## ordered Cs3OBr0.5Cl0.5 (R3, No. 146)
r2SCAN+rVV10 results
electron DOS effective mass: 0.39 m_e
N_C (300 K): 6e+18 per cm³
energy of the next conduction band above the lowest one: 0.77 eV
m_h: 2.3 m_e
hole DOS effective mass: 5.1 m_e
effective density of states at the valence band edge at 300 K: 2.9e+20 per cm³

## α-bismuth(I) iodide
r2SCAN+rVV10 results
electron DOS effective mass: 0.45 m_e
N_C (300 K): 7.5e+18 per cm³
energy of the next conduction band above the lowest one: 0.03 eV
m_h: 0.70 m_e
hole DOS effective mass: 0.93 m_e
effective density of states at the valence band edge at 300 K: 2.2e+19 per cm³

## chalcopyrite silver thioaluminate
r²SCAN results
bulk modulus divided by modulus of rigidity: 3.42
longitudinal speed of sound: 5.01 km s⁻¹
transverse acoustic velocity: 2.30 km s⁻¹
average sound velocity: 2.59 km s⁻¹
Debye temperature (Θ_D): 278 K
minimum lattice contribution to the thermal conductivity: 0.70 W m⁻¹ K⁻¹

## CaHfO3 (calcium hafnium oxide) (P4/mbm, No. 127)
r²SCAN results
ΔE_f: -3.58 eV atom⁻¹
measured: CaHfO3 (Pnma): formation enthalpy = -433 kcal/mol (298 K)

## Pd2CuIn (I4/mmm)
r²SCAN results
mean net atomic charge of Pd from Bader analysis: -0.44 e
mean net atomic charge of Cu from Bader analysis: 0.15 e
mean net atomic charge of In from Bader analysis: 0.73 e

## LuBi(BO3)2 (R-3)
r²SCAN results
11 component of the elastic stiffness tensor in Voigt notation: 268 GPa
12 component of the elastic stiffness tensor in Voigt notation: 117 GPa
13 component of the elastic stiffness tensor in Voigt notation: 109 GPa
33 component of the elastic stiffness tensor in Voigt notation: 154 GPa
44 component of the elastic stiffness tensor in Voigt notation: 61.7 GPa
14 component of the elastic stiffness tensor in Voigt notation: 28.0 GPa

## Mn2LaC2 (I4/mmm, No. 139)
r²SCAN results
ΔE_f: -0.18 eV atom⁻¹

## YNi2Si3 (I4/mmm)
r²SCAN results
occupation n_4d per Y atom: 2.3
occupied Y 4d band centre relative to E_F: -2.92 eV
occupation n_3d per Ni atom: 8.9
occupied Ni 3d band centre relative to E_F: -2.50 eV
occupation n_3p per Si atom: 2.9
occupied Si 3p band centre relative to E_F: -3.69 eV